Calculated properties

## gaseous NbO(OH)3, name: trihydroxooxoniobium
ωB97X-D3(BJ) results
Hirshfeld partial charge on niobium: 1.01 e
charge from Hirshfeld population analysis on the lone O bound to the central Nb: -0.43 e
Hirshfeld charge on each OH ligand: -0.19 e

## gaseous Nb(NtBu)(NEt2)⁻, doublet, anion of: (tert-butylimido)(diethylamido)niobium
ωB97X-D3(BJ) results
remark: a ground state's spin is unsure
Hirshfeld partial charge on niobium: 0.00 e
Hirshfeld charge of the tert-butylimido group: -0.58 e
total Hirshfeld charge of the N(C2H5)2 fragment: -0.42 e
Hirshfeld spin population on the Nb atom: 0.99
Hirshfeld spin on the t-butylimido ligand: -0.02
Hirshfeld spin on the diethylamide ligand: 0.03

## gaseous NbO, name: niobium monoxide
ωB97X-D3(BJ) results
Hirshfeld partial charge on niobium: 0.41 e
Hirshfeld partial charge on oxygen: -0.41 e
Hirshfeld spin population on the Nb atom: 3.05
Hirshfeld spin population on the O atom: -0.05

## gaseous Nb(NH2)5⁻, doublet, anion of: pentaamidoniobium
ωB97X-D3(BJ) results
Hirshfeld partial charge on niobium: 0.65 e
minimum q_Hirshfeld among the NH₂ ligands: -0.34 e
max q_Hirshfeld(NH2 ligand): -0.30 e
Hirshfeld spin population on the Nb atom: 0.82
lowest Hirshfeld group spin population among the amido ligands: 0.00
maximum Hirshfeld spin population on a single amido ligand: 0.04

## gaseous Nb(SH)4, name: tetrakis(sulfanyl)niobium
ωB97X-D3(BJ) results
Hirshfeld partial charge on niobium: 0.54 e
Hirshfeld charge of each hydrosulphide ligand: -0.14 e
Hirshfeld spin population on the Nb atom: 0.82
lowest Hirshfeld spin population on one sulfanyl ligand: 0.04
highest Hirshfeld spin population on one sulfanyl ligand: 0.05

## gaseous NbF4(NHMe), name: tetrafluoro(methylamido)niobium
ωB97X-D3(BJ) results
Hirshfeld partial charge on niobium: 1.07 e
algebraically smallest Hirshfeld charge of an individual fluorine atom: -0.26 e
most positive fluorine Hirshfeld atomic charge: -0.25 e
Hirshfeld charge on the methylamido ligand: -0.06 e

## gaseous Nb(O)H2, name: dihydridooxoniobium
ωB97X-D3(BJ) results
Hirshfeld partial charge on niobium: 0.73 e
Hirshfeld partial charge on oxygen: -0.38 e
per-atom H Hirshfeld charge: -0.18 e
Hirshfeld spin population on the Nb atom: 1.00
Hirshfeld spin population on the O atom: -0.02
per-atom H Hirshfeld spin population: 0.01

## gaseous NbF2Cl⁺, doublet, cation of: chlorodifluoroniobium
ωB97X-D3(BJ) results
Hirshfeld partial charge on niobium: 1.23 e
per-atom F Hirshfeld charge: -0.14 e
Hirshfeld partial charge on chlorine: 0.04 e
Hirshfeld spin population on the Nb atom: 0.96
per-atom F Hirshfeld spin population: 0.01
Hirshfeld spin population on the Cl atom: 0.01

## gaseous NbOCl, name: chlorooxoniobium
ωB97X-D3(BJ) results
Hirshfeld partial charge on niobium: 0.68 e
Hirshfeld partial charge on oxygen: -0.40 e
Hirshfeld partial charge on chlorine: -0.28 e
Hirshfeld spin population on the Nb atom: 1.97
Hirshfeld spin population on the O atom: -0.02
Hirshfeld spin population on the Cl atom: 0.06

## gaseous NbH2, name: niobium dihydride
ωB97X-D3(BJ) results
Hirshfeld partial charge on niobium: 0.41 e
algebraically smallest Hirshfeld charge of an individual hydrogen atom: -0.21 e
most positive hydrogen Hirshfeld atomic charge: -0.20 e
Hirshfeld spin population on the Nb atom: 2.97
least positive Hirshfeld spin population of any hydrogen atom: 0.01
most positive spin population of an individual hydrogen atom from Hirshfeld analysis: 0.02

## gaseous Nb(vinyl)Cl4⁻, doublet, anion of: tetrachloro(vinyl)niobium
ωB97X-D3(BJ) results
Hirshfeld partial charge on niobium: 0.58 e
sum of Hirshfeld atomic charges over the vinyl group: -0.30 e
algebraically smallest Hirshfeld charge of an individual chlorine atom: -0.36 e
most positive chlorine Hirshfeld atomic charge: -0.28 e
Hirshfeld spin population on the Nb atom: 0.80
Hirshfeld spin density on the vinyl ligand: 0.05

## gaseous NbO(OH)3⁻, doublet, anion of: trihydroxooxoniobium
ωB97X-D3(BJ) results
Hirshfeld partial charge on niobium: 0.64 e
charge from Hirshfeld population analysis on the lone O bound to the central Nb: -0.56 e
minimum q_Hirshfeld among the OH ligands: -0.37 e
maximum Hirshfeld charge among the hydroxo ligands: -0.33 e
Hirshfeld spin population on the Nb atom: 0.85
Hirshfeld spin population on the terminal O atom bonded to the central Nb: 0.00

## gaseous NbCl5(OH2), name: aquapentachloroniobium
ωB97X-D3(BJ) results
Hirshfeld partial charge on niobium: 0.71 e
algebraically smallest Hirshfeld charge of an individual chlorine atom: -0.23 e
most positive chlorine Hirshfeld atomic charge: -0.10 e
Hirshfeld charge on the aqua ligand: 0.19 e

## gaseous NbF2Cl3⁻, doublet, anion of: trichlorodifluoroniobium
ωB97X-D3(BJ) results
Hirshfeld partial charge on niobium: 0.68 e
per-atom F Hirshfeld charge: -0.28 e
algebraically smallest Hirshfeld charge of an individual chlorine atom: -0.40 e
most positive chlorine Hirshfeld atomic charge: -0.31 e
Hirshfeld spin population on the Nb atom: 0.81
per-atom F Hirshfeld spin population: 0.01

## gaseous Nb(OMe), name: methoxoniobium
ωB97X-D3(BJ) results
Hirshfeld partial charge on niobium: 0.23 e
methoxo ligand charge (Hirshfeld): -0.24 e
Hirshfeld spin population on the Nb atom: 3.91
Hirshfeld spin on the OMe ligand: 0.09

## gaseous NbOF2, name: difluorooxoniobium
ωB97X-D3(BJ) results
Hirshfeld partial charge on niobium: 0.96 e
Hirshfeld partial charge on oxygen: -0.40 e
per-atom F Hirshfeld charge: -0.28 e
Hirshfeld spin population on the Nb atom: 0.97
Hirshfeld spin population on the O atom: 0.00
per-atom F Hirshfeld spin population: 0.01